* underdense amorphous InGaZnO₄ of density 4.75 g/cm³, Zn atom (bonded to 3 O; to 4 O without the defect; 3.12 Å from the defect) at an O vacancy holding one H (charge +1; as H on metal; the missing O was bonded to 1 In and 3 Zn; nearest metals Zn at 1.9 Å, In at 1.9 Å, Zn at 2.0 Å, Zn at 3.1 Å and Zn at 3.2 Å): HSE06 on r²SCAN geometries (remark: such values missed their lab check; a learned potential made the glass) quadrupole coupling C_Q of ⁶⁷Zn 47.6 MHz
* amorphous In-Ga-Zn oxide (In:Ga:Zn = 1:3:6), Zn atom (neighbours O at 1.87, 1.96 and 1.98 Å; H at 1.77 Å; nearest metal Zn at 2.91 Å; 1.72 Å from the defect) at an O vacancy holding one H (charge +1; as H on metal; the missing O was bonded to 1 Ga and 3 Zn; nearest metals Zn at 1.7 Å, Zn at 1.9 Å, Zn at 2.2 Å, Ga at 2.9 Å and Zn at 2.9 Å): r2SCAN (remark: such values missed their lab check; a learned potential made the glass) quadrupole coupling C_Q of ⁶⁷Zn -18.4 MHz, field-gradient asymmetry η 0.28